DFT results

tetragonal Mg₃Au₂In in #123 by DFT (LDA) → mean density of states in a window of roughly ±0.2 eV centred on EF 0.344 states/eV per atom
rhombohedral PtAg in #166, (0001) surface plane, 9.4 Å film by DFT-PBEsol → mean density of states in a window of roughly ±0.2 eV centred on EF 0.827 states/eV per atom
tetragonal YTi₂Ga₂ in #139 by PBEsol+SOC → mean density of states in a window of roughly ±0.2 eV centred on EF 1.013 states/eV per atom, largest on-site spin moment 0.567 μ_B, maximum absolute local orbital moment 0.011 μ_B
Ru4Rh3 in P63/m, (0001) surface, 10.7 Å film by DFT (LDA) → mean density of states in a window of roughly ±0.2 eV centred on EF 1.353 states/eV per atom
trigonal HfTa₂NbN₄ in #156, (112̄0) surface plane, 7.5 Å film by mBEEF → mean density of states in a window of roughly ±0.2 eV centred on EF 0.556 states/eV per atom
orthorhombic IrCuB in #43, (0 1 0) surface plane, 9.9 Å film by hybrid DFT (HSE06) → mean density of states in a window of roughly ±0.2 eV centred on EF 0.202 states/eV per atom
tetragonal LaRh₂Si₂ in #139 by DFT (r2SCAN) → mean density of states in a window of roughly ±0.2 eV centred on EF 0.489 states/eV per atom
cubic RhCoZnSn in #216 by DFT (LDA) → mean density of states in a window of roughly ±0.2 eV centred on EF 0.720 states/eV per atom, average Fermi velocity 3.072 10⁵ m/s, largest on-site spin moment 0.001 μ_B
orthorhombic Sc₃CuO in #63 by DFT (r2SCAN) → mean density of states in a window of roughly ±0.2 eV centred on EF 0.833 states/eV per atom
rhombohedral Mg₃TiRh₄ in #166, (112̄0) surface plane, 4.3 Å film by DFT (r2SCAN) → mean density of states in a window of roughly ±0.2 eV centred on EF 0.690 states/eV per atom
hexagonal Au₃Ag in #187, (112̄0) surface plane, 4.3 Å film by DFT (LDA) (remark: doubtful) → mean density of states in a window of roughly ±0.2 eV centred on EF 0.275 states/eV per atom
monoclinic TaSn₂SSe₅ in #8, nanosheet, 1 layer by r2SCAN+D3(BJ) → mean density of states in a window of roughly ±0.2 eV centred on EF 0.175 states/eV per atom
Zr2V3Ru in P63/mmc, (10-10) surface, 4.5 Å film by DFT-PBEsol → mean density of states in a window of roughly ±0.2 eV centred on EF 1.542 states/eV per atom
monoclinic Au₂Ag₈In in #12, (0 0 1) surface plane, 6.2 Å film by DFT (r2SCAN) → mean density of states in a window of roughly ±0.2 eV centred on EF 0.322 states/eV per atom
Nb₃Mo₂Ru, (010) thin film, about 14 Å thick ({110} on the underlying cubic axes) by rev-vdW-DF2 (remark: doubtful) → mean density of states in a window of roughly ±0.2 eV centred on EF 0.722 states/eV per atom
tetragonal NiCu in #141, (0 0 1) surface plane, 5.2 Å film by DFT-PBEsol → mean density of states in a window of roughly ±0.2 eV centred on EF 1.468 states/eV per atom, spin polarisation in the vicinity of the Fermi level -65.61 %, largest on-site spin moment 0.509 μ_B